[r2SCAN] potassium copper sulfide (K2Cu9S8) (Pmm2, no. 25), treated as non-magnetic: crystallographic density Dx = 4.45 g/cc, cohesive energy of the solid = 3.64 eV per atom, Fermi-level density of states = 0.647 per eV per atom
[r2SCAN] BeGeLi2O4 (Pc, no. 7): crystallographic density Dx = 3.55 g/cc, E_hull (compound itself excluded from the hull) = -26 meV per atom, cohesive energy of the solid = 5.14 eV per atom
[r2SCAN] O4SeTe (Ima2, no. 46): crystallographic density Dx = 4.76 g/cc, E_hull (compound itself excluded from the hull) = -11 meV per atom, cohesive energy of the solid = 3.59 eV per atom; vs experimental value: O4SeTe (Cc): density 4.927 g/cm³ (X-ray diffraction)
[r2SCAN] lead tin fluoride (Pb2SnF6) (Fmm2, no. 42): crystallographic density Dx = 6.85 g/cc, cohesive energy of the solid = 4.05 eV per atom
[r²SCAN+rVV10] Rb2AgGaI6 (P21/c): crystallographic density Dx = 4.97 g/cc, E_hull (compound itself excluded from the hull) = 83 meV per atom, cohesive energy of the solid = 2.57 eV per atom
[r2SCAN] Li2OsTaO6 (Pc): crystallographic density Dx = 7.86 g/cc, E_hull (compound itself excluded from the hull) = 15 meV per atom, cohesive energy of the solid = 5.84 eV per atom
[r²SCAN+rVV10] AsClCu (P-3m1, no. 164): crystallographic density Dx = 4.65 g/cc, cohesive energy of the solid = 3.30 eV per atom
[r2SCAN] KAlTe2 (I4/mcm): crystallographic density Dx = 4.07 g/cc, cohesive energy of the solid = 3.21 eV per atom
[r²SCAN+rVV10] manganese(III) chloride (R3, no. 146): crystallographic density Dx = 2.94 g/cc, cohesive energy of the solid = 3.23 eV per atom
[r2SCAN] lutetium nickel arsenide (LuNi4As2) (P42/mnm, no. 136): crystallographic density Dx = 9.81 g/cc, cohesive energy of the solid = 4.72 eV per atom, Fermi-level density of states = 0.64 per eV per atom
[r2SCAN] NaMoSi2O6 (C2/c): crystallographic density Dx = 3.93 g/cc, cohesive energy of the solid = 5.88 eV per atom
[r²SCAN+U] silver nickel titanium oxide (Ag2Ni2TiO5) (Pm, no. 6): crystallographic density Dx = 6.49 g/cc, E_hull (compound itself excluded from the hull) = 19 meV per atom
[r2SCAN] rhenium beryllium silicide (Re2Be2Si) (I4/mmm, no. 139): crystallographic density Dx = 11.66 g/cc, cohesive energy of the solid = 5.27 eV per atom, Fermi-level density of states = 0.913 per eV per atom
[r2SCAN] CaC4O4 (I41/amd): crystallographic density Dx = 2.08 g/cc, E_hull (compound itself excluded from the hull) = 352 meV per atom, cohesive energy of the solid = 6.11 eV per atom
[r2SCAN] intermetallic CeNi4Al (Cmmm, no. 65): crystallographic density Dx = 7.92 g/cc, E_hull (compound itself excluded from the hull) = -14 meV per atom, cohesive energy of the solid = 4.82 eV per atom, Fermi-level density of states = 1.00 per eV per atom
[r²SCAN+rVV10] barium indium nitride (Ba3InN) (Pm-3m, no. 221): crystallographic density Dx = 5.22 g/cc, E_hull (compound itself excluded from the hull) = 69 meV per atom, cohesive energy of the solid = 3.37 eV per atom, Fermi-level density of states = 0.71 per eV per atom
[r2SCAN] Be3(BO3)F3 (Cmc21): crystallographic density Dx = 1.83 g/cc, E_hull (compound itself excluded from the hull) = 21 meV per atom, cohesive energy of the solid = 6.01 eV per atom
[r²SCAN+U] lithium nickel fluoride (LiNiF4) (I41md, no. 109): crystallographic density Dx = 3.85 g/cc, E_hull (compound itself excluded from the hull) = 13 meV per atom
[r2SCAN] intermetallic SrPdIn2 (Cmcm, no. 63): crystallographic density Dx = 7.12 g/cc, cohesive energy of the solid = 3.37 eV per atom, Fermi-level density of states = 0.40 per eV per atom
[r²SCAN+rVV10] indium(I) iodide (Cmcm, no. 63): crystallographic density Dx = 5.58 g/cc, cohesive energy of the solid = 2.57 eV per atom; vs experimental value: density 5310 kg/m³, cohesive energy 2.35 eV per atom
[r2SCAN] Cs2S10Sn5Xe3 (P-1, no. 2): crystallographic density Dx = 4.47 g/cc, E_hull (compound itself excluded from the hull) = 50 meV per atom, cohesive energy of the solid = 2.94 eV per atom
[r2SCAN] barium strontium mercury oxide (BaSrHg2O4) (R-3m, no. 166): crystallographic density Dx = 6.52 g/cc, E_hull (compound itself excluded from the hull) = 14 meV per atom, cohesive energy of the solid = 3.82 eV per atom
[r2SCAN] lanarkite (monobasic lead sulfate): crystallographic density Dx = 6.95 g/cc, E_hull (compound itself excluded from the hull) = -13 meV per atom, cohesive energy of the solid = 4.37 eV per atom; vs experimental value: density 6.92 g/cm³ (lanarkite, given as specific gravity)
[r2SCAN] rubidium gold antimonide (Rb3Au3Sb2) (R-3m, no. 166): crystallographic density Dx = 6.73 g/cc, cohesive energy of the solid = 2.75 eV per atom
[r2SCAN] cobalt trifluoride (R-3c, no. 167): crystallographic density Dx = 4.01 g/cc, E_hull (compound itself excluded from the hull) = -138 meV per atom, cohesive energy of the solid = 4.00 eV per atom; vs experimental value: density 3.88 g/cm³ (hexagonal), cohesive energy 3.77 eV per atom (heats of formation)
[r²SCAN+rVV10] PdICl (P21/c): crystallographic density Dx = 5.50 g/cc, cohesive energy of the solid = 2.85 eV per atom
[r²SCAN+U] Ba6Ni2O9 (R-3): crystallographic density Dx = 5.89 g/cc, E_hull (compound itself excluded from the hull) = 26 meV per atom
[r2SCAN] CsNa4Cu (I4/mcm): crystallographic density Dx = 1.84 g/cc, cohesive energy of the solid = 1.31 eV per atom, Fermi-level density of states = 0.43 per eV per atom
[r²SCAN+rVV10] thallium bismuth selenide (P-3m1, no. 164): crystallographic density Dx = 7.87 g/cc, cohesive energy of the solid = 3.01 eV per atom
[PBEsol] FePd2Se2 (Ibam): crystallographic density Dx = 9.24 g/cc, Fermi-level density of states = 0.30 per eV per atom
[r2SCAN] intermetallic MnRu (Pm-3m, no. 221): crystallographic density Dx = 9.66 g/cc, E_hull (compound itself excluded from the hull) = -45 meV per atom, cohesive energy of the solid = 4.88 eV per atom, Fermi-level density of states = 0.48 per eV per atom
[r2SCAN] lutetium actinium sulfide (LuAcS3) (Pnma, no. 62): crystallographic density Dx = 6.90 g/cc, E_hull (compound itself excluded from the hull) = 32 meV per atom, cohesive energy of the solid = 5.79 eV per atom